First-principles data

| compound | case | functional | slab deformation energy [eV] | adsorbate contribution to the deformation energy [eV] | interaction energy of the deformed adsorbate and surface [eV] | nonlocal dispersion contribution to the adsorption energy [eV] |
|---|---|---|---|---|---|---|
| isobutane adsorbed on α-cristobalite SiO2(101) with 4.9 single silanols per nm² | intact molecule, surface coverage 0.61 nm^-2 | r²SCAN+rVV10 | 0.01 | 0.01 | -0.38 | -0.24 |